Calculated properties

When hexagonal Ge$_2$Rb (#194) is calculated with r2SCAN, the volume per atom is 29.4 Å^3/atom.